formula  symmetry  case  theory  remark  valence band maximum below the vacuum level [eV]  experimental value
orthorhombic perovskite yttrium indium oxide (1 0 0)  -  8.7 Å film  r2SCAN meta-GGA  -  6.0  -
scandium(III) sulfide  -  two-dimensional (2D) nanosheet  DFT (PBEsol)  -  6.9  -
ScAlN2  P4/nmm  (100) surface, 12.3 Å film  HSE06 hybrid DFT  -  4.4  -
cesium hydride (10-10)  P6₃/mmc, hexagonal  7.4 Å film  r2SCAN meta-GGA  -  2.4  -
SiSSe  P2₁/c, monoclinic  two-dimensional (2D) nanosheet, 1 layer  HSE06+D3  -  6.9  -
RbMgBi (1 0 0)  P4/nmm, tetragonal  9.9 Å film  r2SCAN meta-GGA  -  3.3  -
Y2PbTe4  C2/m  (001) surface, 20.4 Å film  r2SCAN meta-GGA  -  5.6  -
HgGa₄Sb₄Te (11-20)  R3m, rhombohedral  8.7 Å film  DFT (PBEsol)  -  4.7  -
CuHgSI  Pna21  (100) surface, 10.6 Å film  DFT (PBEsol)  -  5.1  -
alpha-Rb2Te  Pnma  (010) surface, 11.0 Å film  r2SCAN+D3(BJ)-ATM  -  3.4  Rb2Te (phase not stated): ionisation energy 3.7 eV (photoemission threshold)
nickel dioxide  P6₃mc, hexagonal  two-dimensional (2D) nanosheet, 1 layer  rev-vdW-DF2  -  8.6  -
strontium zirconium selenide (0 1 0)  Pnma, orthorhombic  5.9 Å film  N12  -  5.6  -
Ta2SnO6  C2/m  (010) surface, 5.8 Å film  mBEEF  -  6.3  -
BiSF (11-20)  P6₃mc, hexagonal  6.0 Å film  r2SCAN+rVV10  -  5.8  -
LiMgCl2Br  P21/m  (100) surface, 12.5 Å film  DFT (PBEsol)  -  7.3  -
orthorhombic perovskite NaCoF₃ (0 0 1)  -  10.7 Å film  HISS  not the ground state  7.8  -
ordered Mg₀.₂Cd₀.₂Zn₀.₆Te (1 0 0)  Imm2, orthorhombic  4.4 Å film  MS0  -  5.5  -
Sc4GeO8  C2/m  (100) surface, 15.1 Å film  DFT (PBEsol)  -  7.9  -
AlAsO4  P21  (100) surface, 8.9 Å film  HISS  doubtful: a missing or small moment may come from starting with too little spin, or none  7.9  -
ordered In₀.₅Al₀.₁₂₅Ga₀.₃₇₅S₀.₇₅Se₀.₂₅  -  two-dimensional (2D) nanosheet  DFT (PBEsol)  -  6.2  -
CsIBr2  R-3m  (11-20) surface, 16.1 Å film  WC  -  5.9  -
ordered Sn₀.₇₅Ge₀.₂₅SSe  -  neutral S-on-Se antisite defect (site 3 of 4) in a sheet, 36-atom cell  DFT (PBEsol)  -  6.0  -
LiPoO₂Br (0 1 0)  P2₁/m, monoclinic  6.1 Å film  r2SCAN+rVV10  -  6.3  -
ordered W₀.₅Mo₀.₅S₁.₅Se₀.₅  -  two-dimensional (2D) nanosheet  HSE06 hybrid DFT  doubtful  6.3  -
ordered W₀.₂Mo₀.₈S₂  Cm, monoclinic  two-dimensional (2D) nanosheet, 1 layer  optB88-vdW  -  5.9  -
KHS  Cmcm  (100) surface, 9.3 Å film  HSE06 hybrid DFT  -  5.3  -
Hf₂TiSe₆  P-31m, trigonal  two-dimensional (2D) nanosheet, 1 layer  r2SCAN+rVV10  -  5.7  -
lithium borocarbide (11-20)  P6₃/mmc, hexagonal  8.2 Å film  DFT (PBEsol)  -  4.6  -
Mg2CdZn2Se5  R3m  (11-20) surface, 8.2 Å film  HSE06 hybrid DFT  -  6.4  -
MgGa₂SiN₄ (1 0 0)  I-42m, tetragonal  9.1 Å film  DFT (PBEsol)  -  5.9  -
Rb2Hg2SnI4  I4/mmm  (101) surface, 6.3 Å film  HSE06 hybrid DFT  -  4.9  -
BeCd₂ZnS₄ (11-20)  R3m, rhombohedral  7.7 Å film  HSE06 hybrid DFT  -  6.7  -